compound; symmetry; case; method; remark; result
Mg2Ge4Te2SSe3; Cm; -; DFT-HSE06; doubtful: it includes the strain energy of another functional's geometry; mixing enthalpy with respect to Cm Mg2Ge4S3Se3 and Cm Mg2Ge4Te3Se3 -10.74 meV per atom
ordered Ge1.5Si1.5C; #25; -; N12; -; density of states within about 0.2 eV of the Fermi energy 0.054 states/eV per atom
ordered ZrIn0.5Ga0.5; #123; -; HISS; -; calculated band-gap energy 0.0 eV
HgPb4Se2Te3; #160; -; r2SCAN-L; -; E_form -0.4 eV/atom
W2MgSi2; #127; -; DFT-PBEsol; -; "ρ_calc 10.30 g/cm³; mean NN distance 2.511 Å; a-axis lattice constant 6.624 Å; unit-cell edge length c 3.294 Å; average distance from the W site to its 6 nearest neighbors 2.553 Å"
VZrN; #156; -; DFT-PBEsol; -; "bulk resistivity × MFP, basal plane 27.01 10⁻¹⁶ Ω m²; ρλ along the c-axis 21.02 10⁻¹⁶ Ω m²; Poisson's ratio (Voigt–Reuss–Hill average) 0.315; speed of sound (longitudinal, polycrystalline) 6.829 km/s; transverse sound velocity v_t of the polycrystalline aggregate 3.549 km/s; Debye temperature from elastic constants 502.6 K"
PtSrO3; #74; -; r2SCAN0; -; calculated band-gap energy 2.3 eV
RuLiF6; #149; -; CHGNet 0.3.0 (machine-learned potential); without LO-TO splitting; maximum zone-center phonon frequency (no LO-TO splitting) 600 cm^-1
CrCo2S4; #111; -; r2SCAN+rVV10; doubtful; magnetic moment 0.5 Bohr magnetons per atom
NaRb2P; #194; (0001) biaxial strain, ε_∥ = +1.5%, ε_⊥ = 0; DFT (LDA); -; "strain energy E_s 2.134 meV per atom; average in-plane normal stress (+ tensile, − compressive) 0.711 GPa"
Al2CuNiCo; #156; [0001]–[1-100] shear strain: +1.5%; HISS; -; calculated band-gap energy 0.0 eV
tricalcium tungstate (Ca3WO6); #12; under uniaxial strain of +1.5% in the [100] direction; DFT-PBEsol; -; "strain energy E_s 1.694 meV per atom; axial stress under uniaxial loading (tensile positive) 2.784 GPa"
Cr7Ge; #200; biaxially strained by +0.5% in the (001) plane; DFT-r2SCAN; without LO-TO splitting; maximum zone-center phonon frequency (no LO-TO splitting) 327 cm^-1
K2NaZnF6; Fm-3m; -; DFT-PBEsol; -; compression modulus 45 GPa
ZnHg3PbTe5; #160; keeping the CdHg3ZnTe5 lattice; PET-OMAD-S (machine-learned potential); without LO-TO splitting; maximum zone-center phonon frequency (no LO-TO splitting) 193 cm^-1
Mg2CdS3; #156; -; DFT-r2SCAN; -; V/N 24 Å³/atom
CrSbF6; R-3; +3% shear strain between [1-100] and [0001]; DD-r2SCANH; -; magnetic moment 0.4 Bohr magnetons per atom
ordered LaIn0.5Ga0.5; #123; -; DFT-r2SCAN; -; V/N 29 Å³/atom
AlGa2PSb2; #156; -; DFT-HSE06; -; calculated lowest direct bandgap 0.781 eV
AlGa2B3N2P4; #8; biaxially strained by +0.75% in the (001) plane; DFT-r2SCAN; -; lowest zone-center optical phonon frequency (negative if imaginary) 102.5 cm^-1
FeScO3; #38; -; DFT-PBEsol; not the ground state; E_form -2.3 eV/atom
Pb2Li2Se3; #12; -; DFT-PBEsol; doubtful; ε_s 39
Al4CuSi; #141; -; SevenNet-0 (machine-learned potential); -; E_form -0.1 eV/atom
CsKCd2P2; P-3m1; -; WC; -; calculated lowest direct bandgap 0.230 eV
Bi2Sc3S; #71; -; DFT-HSE06; -; density of states within about 0.2 eV of the Fermi energy 0.320 states/eV per atom
1T-platinum disulphide; -; [1-100]–[0001] shear strain: +3.38%; vdW-DF3-opt2; doubtful: it relaxed to a cell whose proportions differ from the given one's by over 8%; lowest zone-center optical phonon frequency (negative if imaginary) 287.5 cm^-1
CaB2C2; #140; -; PET-OMAD-S (machine-learned potential); -; V/N 10 Å³/atom
Sn2ZnCdSb4; #82; -; DFT-HSE06; -; E_form -0.1 eV/atom
Ga3AlZn4P4O4; #1; -; DFT-HSE06; -; calculated band-gap energy 2.1 eV
dimanganese nitride (Mn2N); #194; at 2 GPa; DFT (LDA); -; V/N 8 Å³/atom
GaInCu2Se3S; #8; -; DFT-r2SCAN; -; E_form -0.6 eV/atom
GeSiS2Se2; #5; -; DD-PBE0; -; calculated band-gap energy 3.1 eV